First-principles data

Q: What does hybrid DFT (HSE06) give for the (110) facet of Cs2RbFeF6 (Fm-3m, #225) (9.7 Å film)?
A: The surface energy is 0.31 J/m².

Task: estimate the r2SCAN+D3(BJ) result for the (10-10) surface of α-UO3 (P-3m1) (16.3 Å film).
Answer: electron affinity 5.60 eV

Task: estimate the DFT (PBEsol) result for the (001) facet of indium antimonide (P42/mnm, #136) (11.6 Å film).
Answer: surface energy 0.38 J/m²

Task: estimate the r2SCAN+rVV10 result for Al5GaTe6 (Cm, #8).
Answer: computed band gap 1.17 eV

Task: estimate the optB88-vdW result for an iodine atom occupying a selenium lattice site (next to 3 Hf) in Hf3TiSe6Te2 (P2/m, #10) (1 in 24).
Answer: density of states within about 0.4 eV of the Fermi level 0.352 states/eV per atom

Q: What does hybrid DFT (HSE06) give for an arsenic atom occupying a tin lattice site (site 1 of 4) in ordered Sn0.4Si0.6 (Cm, #8) (1 in 12) (remark: doubtful: it includes the strain energy of another functional's geometry)?
A: The substitution energy is 0.59 eV.

Task: estimate the hybrid DFT (HSE06) result for neutral interstitial oxygen in MgInAlO4 (Cm, #8) (28-atom cell, from the pure elements) (remark: doubtful: it includes the strain energy of another functional's geometry).
Answer: formation energy 1.69 eV

Q: What does hybrid DFT (HSE06) give for Y2ScIn3Se6 (C2/m)?
A: The volume is 27.7 Å³ per atom.

Q: What does LAK give for Cd4HgSeTe4 (I-4, #82) (remark: doubtful: it includes the strain energy of another functional's geometry)?
A: The formation energy is -0.52 eV per atom.

Task: estimate the DFT (PBEsol) result for the (101) surface of Pd4Bi3 (I4/mmm) (3.5 Å film) (remark: doubtful).
Answer: density of states within about 0.2 eV of the Fermi level 0.599 states/eV per atom

Task: estimate the DFT (r2SCAN) result for a germanium atom occupying an aluminum lattice site in Sc2VAlO6 (R3, #146) (1 in 4).
Answer: lattice constant a 5.144 Å, lattice constant c 13.63 Å, mean distance from the doped site to its 6 nearest neighbours 1.910 Å and change in volume per atom 0.903 %

Task: estimate the DFT (PBEsol) result for ZrSnGeSiO8 (P1, #1) (remark: doubtful).
Answer: hole mass (harmonic mean over directions) 4.361 m_e